Calculated properties

According to HISS, a two-dimensional crystal of ordered HfPtS1.5Se2.5 (remark: doubtful) has an ionisation energy of 6.32 eV.
According to r²SCAN, a neutral niobium monovacancy (VNb) in Ta2NbRh2Co7 [P4mm] (48-atom cell) has a DOS within ~0.4 eV of EF of 0.982 states/eV per atom.
According to HSE06, Pd3Bi [Pmma] has a DOS within ~0.4 eV of EF of 0.357 states/eV per atom.
According to r²SCAN, a neutral Al-on-Ag antisite (12-fold site) in Ag2Al [P-62m] (27-atom cell) (remark: doubtful) has a DOS within ~0.4 eV of EF of 0.281 states/eV per atom.
According to r²SCAN+D3(BJ)-ATM, the (100) face of In3NSb2 [I-4m2] (8.4 Å film) has a calculated band-gap energy of 0.00 eV.
According to HSE06, scandium replacing niobium (ScNb) (8-fold site) in hexagonal Nb5Si3 (1 in 20) has a substitution energy E_sub of 0.63 eV.
At the r²SCAN level, a neutral carbon monovacancy (v(C)) (site 1 of 3) in monoclinic V6C5 [C2/m] (33-atom cell, C-rich) shows an E_form of 1.71 eV.
According to PBEsol, a neutral barium monovacancy (VBa) (site 1 of 2) in Ba3LaSn2O9 [P-3m1] (30-atom cell) has a DOS within ~0.4 eV of EF of 0.766 states/eV per atom.
At the HSE06 level, BaIrO5 [P-1] shows a DOS within ~0.4 eV of EF of 0.256 states/eV per atom.
According to LDA, the (010) face of Ag2Te2Se [C2/m] (8.2 Å film) has a DOS within ~0.2 eV of EF of 0.387 states/eV per atom.
According to LAK, Ti2CrIr [Fm-3m] (remark: doubtful) has a DOS within ~0.4 eV of EF of 0.600 states/eV per atom, a spin polarization near EF of -78.11 % and a highest spin moment of any atom of 2.171 Bohr magnetons.
At the optB88-vdW level, cadmium replacing indium (CdIn) in Mg6RhIn2 [P31m] (1 in 12) (remark: doubtful) shows a DOS within ~0.4 eV of EF of 0.363 states/eV per atom.
At the HSE06 level, Bi substituting for Sb in Sr2Rh5Sb4 [Fmmm] (1 in 12) (remark: doubtful: it includes the strain energy of another functional's geometry) shows a substitution energy E_sub of 0.84 eV.
At the HSE06 level, phosphorus replacing arsenic (PAs) in Ba2ScAsO6 [Fm-3m] (1 in 4) (remark: doubtful: it includes the strain energy of another functional's geometry) shows a substitution energy E_sub of -1.71 eV.
At the LAK level, Zr2Ru3NiGe3 [Amm2] shows a DOS within ~0.4 eV of EF of 0.597 states/eV per atom.
According to r²SCAN+rVV10, the (11-20) surface of ScSe [P-6m2] (12.6 Å film) has a DOS within ~0.2 eV of EF of 0.792 states/eV per atom.
According to PBEsol, Al3BAs4 [Cm] has a ΔHf of -0.20 eV per atom.
According to HSE06, the (001) face of Ta2Ru [I4/mmm] (14.5 Å film) has a calculated band-gap energy of 0.00 eV.
According to HISS, the (11-20) face of NiCu2Al [R3m] (6.5 Å film) has a DOS within ~0.2 eV of EF of 0.247 states/eV per atom.
According to r²SCAN, the (001) face of MnGa12 [Im-3] (3.7 Å film) has a DOS within ~0.2 eV of EF of 0.399 states/eV per atom, a spin polarization near EF of -5.69 % and a highest spin moment of any atom of 4.057 Bohr magnetons.
According to PBEsol, Al3As2Sb [P1] has a unit-cell edge length a of 4.134 Å, a b of 7.156 Å and a cell parameter along the c axis of 10.92 Å.
According to MS1, the (100) face of BaLaNO [Pca21] (11.1 Å film) (remark: doubtful: it includes the strain energy of another functional's geometry) has a surface energy of 0.59 J m⁻².
According to HSE06, a neutral oxygen interstitial defect (O(i)) in Si6CGe5 [C222] (24-atom cell, from the pure elements) (remark: doubtful: it includes the strain energy of another functional's geometry) has an E_form of -1.94 eV.
According to MGGAC, a neutral Br interstitial in ReCl2Br2 [Immm] (30-atom cell) has a M_tot per cell of 1 Bohr magnetons and a highest spin moment of any atom of 1.539 Bohr magnetons.
According to r²SCAN, a neutral O vacancy (next to 2 H) in H2NiSeO5 [C2/c] (36-atom cell) has a calculated largest eigenvalue gap in the neighborhood of the Fermi level of 2.208 eV and a calculated energy separation between the highest filled and lowest empty states of 2.208 eV.
According to PBEsol, the (100) surface of TaW4Mo4 [I4/mmm] (4.7 Å film) has a surface energy of 4.08 J m⁻².
At the HSE06 level, the (110) face of AuSb [Fm-3m] (8.0 Å film) (remark: doubtful) shows a DOS within ~0.2 eV of EF of 0.410 states/eV per atom.
According to DD-RSH-CAM, a neutral fluorine monovacancy (v(F)) (next to 1 Ge and 1 V) in Ge2VF8 [C2/m] (33-atom cell) (remark: doubtful) has a calculated largest eigenvalue gap in the neighborhood of the Fermi level of 3.094 eV.
At the r²SCAN+D3(BJ)-ATM level, the (11-20) surface of Ti2AlC [R3m] (9.1 Å film) shows a surface energy of 2.73 J m⁻².
At the PET-MAD-S 1.6 (machine-learned potential) level, Rh2Pt3 [I4/mmm] (remark: without LO-TO splitting) shows a highest phonon wavenumber at q = 0 (without LO–TO splitting) of 212 cm-1.
At the HSE06 level, the (10-10) face of SrAu2Cu [R-3m] (5.1 Å film) shows a workfunction of 3.17 eV.
At the r²SCAN level, I substituting for Se in a sheet of Bi2S2Se (1 in 7) shows a workfunction of 4.75 eV.